Task: estimate the PBEsol on r2SCAN+rVV10 geometries result for a substrate-free Hf$_{0.5}$Zr$_{0.5}$O$_2$ film 5 cation layers thick, cut parallel to the (111) plane of the non-polar Pbcn crystal (Miller indices referred to a 4.9 × 5.7 × 5.2 Å cell, alternating Hf and Zr planes, 4 H$_2$O adsorbed per 48 Å² cell on each surface) (remark: the same calculation in r2SCAN+rVV10 missed its lab check; the bare film is only metastable).
Answer: E$_{ads}$ per H$_2$O on the clean slab (negative if exothermic) -1.286 eV

Q: What does r2SCAN+rVV10 give for a vacuum-separated ZrO$_2$ (101) slab containing 4 cation planes and constructed from the non-centrosymmetric orthorhombic structure (space group Pca2_1) (P along c, adsorption of 1 OH⁻ on the P+ surface and 1 H⁺ on the P− surface per 37 Å²) (remark: not checked against measurements; the bare film is only metastable)?
A: The H$_2$O adsorption energy per pair of charges placed on the faces, relative to the clean slab (negative if exothermic) is -2.761 eV.

Task: estimate the LDA on r2SCAN+rVV10 geometries result for a free-standing (011) film of 8 cation layers cut from polar orthorhombic (Pca21) HfO2 (polar axis c, with 3 H2O taken up on each face per 37 Å² cell) (remark: the same calculation in r2SCAN+rVV10 missed its lab check; includes the effect of the field from its faces' net charge; the bare film is only metastable).
Answer: E$_{ads}$ per H$_2$O on the clean slab (negative if exothermic) -1.794 eV